Calculated properties

According to RS-DDH, Zr<sub>2</sub>HfC<sub>3</sub> (space group P3m1) ((0001)-plane biaxial strain: +1.6%, cell clamped out of plane) has a theoretical smallest direct gap of 0.756 eV. According to TM, W<sub>3</sub>Ta<sub>2</sub>Mo (space group Amm2) (remark: doubtful: it includes the strain energy of another functional's geometry) has a formation energy of -0.12 eV per atom. According to DFT (r2SCAN), Ga<sub>2</sub>AgHf<sub>3</sub> (space group P4/mmm) has a formation energy of -0.28 eV per atom. At the vdW-DF-cx level, Co3PdN (space group Pm-3m) (remark: doubtful: it includes the strain energy of another functional's geometry) shows a formation energy of -0.13 eV per atom.